Simulation summary

At the r2SCAN meta-GGA level, an O atom (bonded to 3 In and 1 Zn; 3.44 Å from the defect) at interstitial H (charge -1; as H on metal; nearest metals Zn at 1.6 Å, Zn at 1.8 Å, Zn at 2.5 Å, In at 2.9 Å and Zn at 3.3 Å) in amorphous In-Zn oxide (In:Zn = 1:2) (remark: not checked against measurements; a learned potential made the glass; usually not the lowest form at this charge; without the cell's charged background, about 0.2 eV higher per unit of positive charge; with the core hole its sign may differ) shows an initial-state O 1s core-level binding energy shift relative to the O average in the defect-free film of -0.04 eV and an initial-state oxygen 1s core-electron binding energy minus that of the same atom without the defect of 0.00 eV.
At the r2SCAN meta-GGA level, an O atom (bonded to 3 In and 1 Ga; 2.99 Å from the defect) (the lower in shift of 2 such) at an O vacancy (charge 0; the missing O was bonded to 3 In and 1 Ga; nearest metals In at 1.9 Å, In at 2.1 Å, In at 2.4 Å, Ga at 2.4 Å and Ga at 3.7 Å) in amorphous In-Ga-Zn-O (In:Ga:Zn = 3:2:1) (remark: not checked against measurements; a learned potential made the glass; it may ionize in a larger cell; with the core hole its sign may differ) shows an initial-state O 1s core-level binding energy shift relative to the O average in the defect-free film of -0.26 eV and an initial-state oxygen 1s core-electron binding energy minus that of the same atom without the defect of -0.19 eV.
At the r2SCAN meta-GGA level, an O atom (bonded to 1 In, 1 Ga and 1 Zn; 3.78 Å from the defect) at an O vacancy holding two H (charge 0; as two H on metals; the missing O was bonded to 2 In and 2 Ga; nearest metals Ga at 2.2 Å, In at 2.3 Å, In at 2.4 Å, Ga at 2.5 Å and In at 3.4 Å) in amorphous In-Ga-Zn oxide (In:Ga:Zn = 2:3:1) (remark: not checked against measurements; a learned potential made the glass; with the core hole its sign may differ) shows an initial-state O 1s core-level binding energy shift relative to the O average in the defect-free film of 0.23 eV and an initial-state oxygen 1s core-electron binding energy minus that of the same atom without the defect of 0.01 eV.
At the r2SCAN meta-GGA level, an O atom (bonded to 2 Ga and 2 Zn; 3.02 Å from the defect) at an O vacancy (charge 0; the missing O was bonded to 2 Ga and 1 Zn; nearest metals Ga at 1.3 Å, Zn at 1.8 Å, Ga at 2.4 Å, Ga at 2.9 Å and Zn at 3.5 Å) in a-Ga-Zn-O (cation ratio Ga:Zn = 5:1) (remark: not checked against measurements; a learned potential made the glass; with the core hole its sign may differ) shows an initial-state O 1s core-level binding energy shift relative to the O average in the defect-free film of 0.01 eV and an initial-state oxygen 1s core-electron binding energy minus that of the same atom without the defect of 0.21 eV.
According to r2SCAN meta-GGA, an O atom (bonded to 3 Ga; 2.73 Å from the defect) at an O vacancy (charge +2; the missing O was bonded to 1 In and 3 Ga; nearest metals Ga at 2.1 Å, Ga at 2.2 Å, Ga at 2.3 Å, In at 2.5 Å and Ga at 3.1 Å) in amorphous In-Ga-Zn-O (In:Ga:Zn = 1:4:1) (remark: not checked against measurements; a learned potential made the glass; includes a lasting rearrangement of the glass; without the cell's charged background, about 0.2 eV higher per unit of positive charge; with the core hole its sign may differ) has an initial-state O 1s core-level binding energy shift relative to the O average in the defect-free film of 0.89 eV and an initial-state oxygen 1s core-electron binding energy minus that of the same atom without the defect of 0.58 eV.
At the r2SCAN meta-GGA level, an O atom (bonded to 4 Zn; 2.73 Å from the defect) at interstitial H (charge -1; as H on metal; nearest metals Zn at 1.6 Å, Zn at 2.2 Å, Zn at 2.7 Å, In at 2.8 Å and Zn at 3.0 Å) in a-In-Zn-O (cation ratio In:Zn = 2:1) (remark: not checked against measurements; a learned potential made the glass; usually not the lowest form at this charge; includes a lasting rearrangement of the glass; without the cell's charged background, about 0.2 eV higher per unit of positive charge; with the core hole its sign may differ) shows an initial-state O 1s core-level binding energy shift relative to the O average in the defect-free film of -0.14 eV and an initial-state oxygen 1s core-electron binding energy minus that of the same atom without the defect of -0.09 eV.
According to r2SCAN meta-GGA, an O atom (bonded to 3 In and 1 Ga; 3.08 Å from the defect) at an O vacancy holding two H (charge +2; as one H on metal and a hydroxyl; the missing O was bonded to 1 In and 2 Zn; nearest metals Zn at 1.9 Å, Zn at 2.0 Å, In at 2.1 Å, In at 3.3 Å and Ga at 3.4 Å) in amorphous In-Ga-Zn oxide (In:Ga:Zn = 3:1:2) (remark: not checked against measurements; a learned potential made the glass; without the cell's charged background, about 0.2 eV higher per unit of positive charge; with the core hole its sign may differ) has an initial-state O 1s core-level binding energy shift relative to the O average in the defect-free film of 0.64 eV and an initial-state oxygen 1s core-electron binding energy minus that of the same atom without the defect of 0.23 eV.
At the r2SCAN meta-GGA level, an O atom (bonded to 2 In and 1 Ga; 2.63 Å from the defect) at an O vacancy holding one H (charge +1; as H on metal; the missing O was bonded to 2 In and 2 Ga; nearest metals In at 1.9 Å, Ga at 2.0 Å, In at 2.1 Å, Ga at 2.9 Å and Ga at 3.6 Å) in a-In-Ga-O (cation ratio In:Ga = 2:1) (remark: not checked against measurements; a learned potential made the glass; includes a lasting rearrangement of the glass; without the cell's charged background, about 0.2 eV higher per unit of positive charge; with the core hole its sign may differ) shows an initial-state O 1s core-level binding energy shift relative to the O average in the defect-free film of -0.32 eV and an initial-state oxygen 1s core-electron binding energy minus that of the same atom without the defect of -0.21 eV.
At the r2SCAN meta-GGA level, an O atom (bonded to 1 In, 1 Ga and 2 Zn; 3.61 Å from the defect) at interstitial H (charge -1; as H on metal; nearest metals In at 1.8 Å, Zn at 2.4 Å, Zn at 2.5 Å, In at 2.8 Å and Zn at 3.0 Å) in amorphous In-Ga-Zn oxide (In:Ga:Zn = 2:1:3) (remark: not checked against measurements; a learned potential made the glass; usually not the lowest form at this charge; without the cell's charged background, about 0.2 eV higher per unit of positive charge; with the core hole its sign may differ) shows an initial-state O 1s core-level binding energy shift relative to the O average in the defect-free film of 0.75 eV and an initial-state oxygen 1s core-electron binding energy minus that of the same atom without the defect of 0.03 eV.
At the r2SCAN meta-GGA level, an O atom (bonded to 2 In and 2 Zn; 2.97 Å from the defect) at an O vacancy (charge +2; the missing O was bonded to 1 In, 1 Ga and 1 Zn; nearest metals Ga at 1.8 Å, Zn at 2.1 Å, In at 2.4 Å, Zn at 3.3 Å and In at 3.4 Å) in amorphous In-Ga-Zn-O (In:Ga:Zn = 5:1:3) (remark: not checked against measurements; a learned potential made the glass; without the cell's charged background, about 0.2 eV higher per unit of positive charge; with the core hole its sign may differ) shows an initial-state O 1s core-level binding energy shift relative to the O average in the defect-free film of -0.07 eV and an initial-state oxygen 1s core-electron binding energy minus that of the same atom without the defect of 0.05 eV.
At the r2SCAN meta-GGA level, an O atom (bonded to 1 In, 1 Ga and 2 Zn; 3.38 Å from the defect) at an O vacancy holding one H (charge +1; as H on metal; the missing O was bonded to 2 In, 1 Ga and 1 Zn; nearest metals In at 2.0 Å, Zn at 2.1 Å, In at 2.4 Å, Ga at 3.0 Å and Ga at 3.3 Å) in amorphous In-Ga-Zn-O (In:Ga:Zn = 1:3:2) (remark: not checked against measurements; a learned potential made the glass; without the cell's charged background, about 0.2 eV higher per unit of positive charge; with the core hole its sign may differ) shows an initial-state O 1s core-level binding energy shift relative to the O average in the defect-free film of 0.43 eV and an initial-state oxygen 1s core-electron binding energy minus that of the same atom without the defect of 0.11 eV.
According to r2SCAN meta-GGA, an O atom (bonded to 3 In and 1 Ga; 3.95 Å from the defect) at interstitial H (charge +1; as a hydroxyl; nearest metals Ga at 2.2 Å, In at 2.6 Å, In at 2.6 Å, In at 2.7 Å and In at 2.7 Å) in a-In-Ga-O (cation ratio In:Ga = 3:1) (remark: not checked against measurements; a learned potential made the glass; without the cell's charged background, about 0.2 eV higher per unit of positive charge; with the core hole its sign may differ) has an initial-state O 1s core-level binding energy shift relative to the O average in the defect-free film of 0.19 eV and an initial-state oxygen 1s core-electron binding energy minus that of the same atom without the defect of 0.16 eV.
At the r2SCAN meta-GGA level, an O atom (bonded to 1 Ga and 3 Zn; 3.64 Å from the defect) at interstitial H (charge -1; as a hydroxyl; nearest metals Zn at 2.5 Å, Zn at 2.5 Å, Zn at 2.5 Å, Zn at 2.8 Å and Ga at 3.2 Å) in amorphous In-Ga-Zn-O (In:Ga:Zn = 1:1:4) (remark: not checked against measurements; a learned potential made the glass; it may ionize in a larger cell; metals trap two of the electrons, and in HSE06 such forms are almost never as stable as charge +1; without the cell's charged background, about 0.2 eV higher per unit of positive charge; with the core hole its sign may differ) shows an initial-state O 1s core-level binding energy shift relative to the O average in the defect-free film of 0.54 eV and an initial-state oxygen 1s core-electron binding energy minus that of the same atom without the defect of 0.12 eV.
At the r2SCAN meta-GGA level, an O atom (bonded to 4 Zn; 3.96 Å from the defect) at an O vacancy (charge 0; the missing O was bonded to 4 Zn; nearest metals Zn at 1.2 Å, Zn at 1.5 Å, Zn at 2.6 Å, Zn at 3.0 Å and Zn at 3.0 Å) in a-In-Zn-O (cation ratio In:Zn = 1:3) (remark: not checked against measurements; a learned potential made the glass; it may ionize in a larger cell; includes a lasting rearrangement of the glass; with the core hole its sign may differ) shows an initial-state O 1s core-level binding energy shift relative to the O average in the defect-free film of 0.17 eV and an initial-state oxygen 1s core-electron binding energy minus that of the same atom without the defect of 0.19 eV.
At the r2SCAN meta-GGA level, an O atom (bonded to 3 Ga; 2.52 Å from the defect) at an O vacancy holding one H (charge -1; as H on metal; the missing O was bonded to 3 Ga; nearest metals Ga at 1.7 Å, Ga at 1.7 Å, Ga at 2.0 Å, Ga at 3.3 Å and Ga at 3.3 Å) in amorphous Ga2O3 (remark: not checked against measurements; a learned potential made the glass; metals trap two of the electrons; without the cell's charged background, about 0.2 eV higher per unit of positive charge; with the core hole its sign may differ) shows an initial-state O 1s core-level binding energy shift relative to the O average in the defect-free film of -0.82 eV and an initial-state oxygen 1s core-electron binding energy minus that of the same atom without the defect of -0.07 eV.
According to r2SCAN meta-GGA, an O atom (bonded to 1 Ga and 3 Zn; 2.83 Å from the defect) at interstitial H (charge -1; as H on metal; nearest metals Zn at 1.6 Å, Zn at 1.7 Å, Ga at 3.3 Å, Zn at 3.4 Å and Zn at 3.5 Å) in a-Ga-Zn-O (cation ratio Ga:Zn = 1:5) (remark: not checked against measurements; a learned potential made the glass; usually not the lowest form at this charge; includes a lasting rearrangement of the glass; without the cell's charged background, about 0.2 eV higher per unit of positive charge; with the core hole its sign may differ) has an initial-state O 1s core-level binding energy shift relative to the O average in the defect-free film of -0.04 eV and an initial-state oxygen 1s core-electron binding energy minus that of the same atom without the defect of 0.09 eV.
At the r2SCAN meta-GGA level, an O atom (bonded to 1 In and 2 Ga; to 1 In and 3 Ga without the defect; 2.59 Å from the defect) at an O vacancy (charge +2; the missing O was bonded to 1 In and 3 Ga; nearest metals In at 2.0 Å, Ga at 2.3 Å, Ga at 2.3 Å, Ga at 2.6 Å and Ga at 3.4 Å) in amorphous In-Ga-Zn-O (In:Ga:Zn = 1:2:1) (remark: not checked against measurements; a learned potential made the glass; includes a lasting rearrangement of the glass; without the cell's charged background, about 0.2 eV higher per unit of positive charge; with the core hole its sign may differ) shows an initial-state O 1s core-level binding energy shift relative to the O average in the defect-free film of 0.49 eV and an initial-state oxygen 1s core-electron binding energy minus that of the same atom without the defect of 0.09 eV.
At the r2SCAN meta-GGA level, an O atom (bonded to 1 In and 2 Ga; to 3 Ga without the defect; 3.94 Å from the defect) at an O vacancy holding one H (charge -1; as H on metal; the missing O was bonded to 1 In and 2 Ga; nearest metals Ga at 1.7 Å, In at 2.0 Å, Ga at 3.0 Å, Ga at 3.5 Å and Ga at 3.5 Å) in a-In-Ga-O (cation ratio In:Ga = 1:1) (remark: not checked against measurements; a learned potential made the glass; it may ionize in a larger cell; metals trap two of the electrons, and in HSE06 such forms are almost never as stable as charge +1; includes a lasting rearrangement of the glass; without the cell's charged background, about 0.2 eV higher per unit of positive charge; with the core hole its sign may differ) shows an initial-state O 1s core-level binding energy shift relative to the O average in the defect-free film of -0.14 eV and an initial-state oxygen 1s core-electron binding energy minus that of the same atom without the defect of -0.34 eV.
According to r2SCAN meta-GGA, an O atom (bonded to 1 In and 2 Ga; 3.26 Å from the defect) at an O vacancy (charge 0; the missing O was bonded to 2 In and 1 Ga; nearest metals Ga at 1.6 Å, In at 1.7 Å, In at 2.7 Å, In at 2.9 Å and Ga at 3.4 Å) in amorphous In-Ga oxide (In:Ga = 1:2) (remark: not checked against measurements; a learned potential made the glass; with the core hole its sign may differ) has an initial-state O 1s core-level binding energy shift relative to the O average in the defect-free film of -0.16 eV and an initial-state oxygen 1s core-electron binding energy minus that of the same atom without the defect of -0.08 eV.
According to r2SCAN meta-GGA, an O atom (bonded to 1 Ga and 2 Zn; 3.68 Å from the defect) at an O vacancy (charge 0; the missing O was bonded to 1 Ga and 3 Zn; nearest metals Zn at 1.4 Å, Ga at 1.7 Å, Zn at 2.5 Å, Zn at 2.7 Å and Zn at 2.8 Å) in a-Ga-Zn-O (cation ratio Ga:Zn = 1:2) (remark: not checked against measurements; a learned potential made the glass; with the core hole its sign may differ) has an initial-state O 1s core-level binding energy shift relative to the O average in the defect-free film of 0.03 eV and an initial-state oxygen 1s core-electron binding energy minus that of the same atom without the defect of 0.00 eV.
According to r2SCAN meta-GGA, an O atom (bonded to 1 In and 3 Zn; 3.28 Å from the defect) at an O vacancy (charge +2; the missing O was bonded to 1 In, 1 Ga and 2 Zn; nearest metals Zn at 1.9 Å, Zn at 2.2 Å, Ga at 2.4 Å, In at 2.6 Å and Zn at 3.1 Å) in amorphous In-Ga-Zn-O (In:Ga:Zn = 5:1:6) (remark: not checked against measurements; a learned potential made the glass; without the cell's charged background, about 0.2 eV higher per unit of positive charge; with the core hole its sign may differ) has an initial-state O 1s core-level binding energy shift relative to the O average in the defect-free film of -0.15 eV and an initial-state oxygen 1s core-electron binding energy minus that of the same atom without the defect of -0.16 eV.
According to r2SCAN meta-GGA, an O atom (bonded to 2 In and 1 Ga; to 2 In, 1 Ga and 1 Zn without the defect; 1.80 Å from the defect) at an O vacancy (charge +2; the missing O was bonded to 2 In and 1 Ga; nearest metals Ga at 1.8 Å, In at 2.0 Å, In at 2.5 Å, In at 3.4 Å and Zn at 3.5 Å) in amorphous In-Ga-Zn-O (In:Ga:Zn = 3:1:1) (remark: not checked against measurements; a learned potential made the glass; includes a lasting rearrangement of the glass; without the cell's charged background, about 0.2 eV higher per unit of positive charge; with the core hole its sign may differ) has an initial-state O 1s core-level binding energy shift relative to the O average in the defect-free film of 0.74 eV and an initial-state oxygen 1s core-electron binding energy minus that of the same atom without the defect of 0.24 eV.
According to r2SCAN meta-GGA, an O atom (bonded to 3 Ga; 2.71 Å from the defect) at interstitial H (charge -1; as H on metal; nearest metals Zn at 1.7 Å, Zn at 1.7 Å, Ga at 3.1 Å, Ga at 3.2 Å and Ga at 3.4 Å) in a-Ga-Zn-O (cation ratio Ga:Zn = 1:1) (remark: not checked against measurements; a learned potential made the glass; usually not the lowest form at this charge; without the cell's charged background, about 0.2 eV higher per unit of positive charge; with the core hole its sign may differ) has an initial-state O 1s core-level binding energy shift relative to the O average in the defect-free film of -0.45 eV and an initial-state oxygen 1s core-electron binding energy minus that of the same atom without the defect of -0.22 eV.
According to r2SCAN meta-GGA, an O atom (bonded to 3 In; 2.63 Å from the defect) at an O vacancy with one H 2.1 Å away (charge -1; as H on metal; the missing O was bonded to 3 In and 1 Zn; the metals nearest to the vacant site are Zn at 1.7 Å, In at 1.7 Å, In at 2.1 Å, In at 2.6 Å and Zn at 3.6 Å) in amorphous In-Ga-Zn-O (In:Ga:Zn = 2:1:2) (remark: not checked against measurements; a learned potential made the glass; it may ionize in a larger cell; metals trap two of the electrons, and in HSE06 such forms are almost never as stable as charge +1; without the cell's charged background, about 0.2 eV higher per unit of positive charge; with the core hole its sign may differ) has an initial-state O 1s core-level binding energy shift relative to the O average in the defect-free film of -0.60 eV and an initial-state oxygen 1s core-electron binding energy minus that of the same atom without the defect of -0.01 eV.
At the PBEsol on HSE06 geometries level, the model's only O atom bonded to two Al, one Ga and one Zn in the amorphous Al2O3 in a stack of a-Al2O3/a-InGaZnO4 stack (remark: atoms' shifts narrowly missed their lab check; one small model of the interface) shows an O 1s binding energy shift in the initial-state approximation, relative to the average binding energy in the interior of the amorphous Al2O3 of 0.83 eV.
According to r2SCAN meta-GGA, an O atom (bonded to 3 Ga; 2.75 Å from the defect) at an O vacancy (charge 0; the missing O was bonded to 2 In and 1 Ga; nearest metals In at 1.5 Å, Ga at 1.7 Å, Zn at 2.5 Å, In at 2.7 Å and Ga at 3.0 Å) in amorphous InGaZnO4 of low density (4.75 g/cm³) (remark: not checked against measurements; a learned potential made the glass; includes a lasting rearrangement of the glass; with the core hole its sign may differ) has an initial-state O 1s core-level binding energy shift relative to the O average in the defect-free film of 0.68 eV and an initial-state oxygen 1s core-electron binding energy minus that of the same atom without the defect of -0.07 eV.
According to r2SCAN meta-GGA, an O atom (bonded to 2 Ga and 1 Zn; to 2 Ga and 2 Zn without the defect; 2.27 Å from the defect) at an O vacancy holding two H (charge 0; as two H on metals; the missing O was bonded to 1 In, 2 Ga and 1 Zn; nearest metals Ga at 1.7 Å, Zn at 1.8 Å, In at 2.2 Å, Ga at 3.1 Å and In at 3.7 Å) in amorphous In-Ga-Zn oxide (In:Ga:Zn = 2:1:1) (remark: not checked against measurements; a learned potential made the glass; with the core hole its sign may differ) has an initial-state O 1s core-level binding energy shift relative to the O average in the defect-free film of 0.18 eV and an initial-state oxygen 1s core-electron binding energy minus that of the same atom without the defect of -0.13 eV.
At the r2SCAN meta-GGA level, an O atom (bonded to 4 In; 2.92 Å from the defect) at an O vacancy with one H 2.6 Å away (charge -1; as H on metal; the missing O was bonded to 3 In and 1 Zn; the metals nearest to the vacant site are Ga at 1.7 Å, In at 1.7 Å, In at 2.5 Å, In at 2.9 Å and Zn at 3.2 Å) in amorphous In-Ga-Zn-O (In:Ga:Zn = 4:1:1) (remark: not checked against measurements; a learned potential made the glass; metals trap two of the electrons, and in HSE06 such forms are almost never as stable as charge +1; without the cell's charged background, about 0.2 eV higher per unit of positive charge; with the core hole its sign may differ) shows an initial-state O 1s core-level binding energy shift relative to the O average in the defect-free film of 0.17 eV and an initial-state oxygen 1s core-electron binding energy minus that of the same atom without the defect of -0.01 eV.
At the r2SCAN meta-GGA level, an O atom (bonded to 2 In and 2 Zn; 2.84 Å from the defect) at two interstitial H from a split H2 (charge 0; as one H on metal and a hydroxyl; the metals nearest to either H are Zn at 1.6 Å, Zn at 2.4 Å, Zn at 2.5 Å, In at 2.6 Å and In at 2.7 Å) in a-In-Zn-O (cation ratio In:Zn = 1:5) (remark: not checked against measurements; a learned potential made the glass; includes a lasting rearrangement of the glass; with the core hole its sign may differ) shows an initial-state O 1s core-level binding energy shift relative to the O average in the defect-free film of -0.13 eV and an initial-state oxygen 1s core-electron binding energy minus that of the same atom without the defect of -0.03 eV.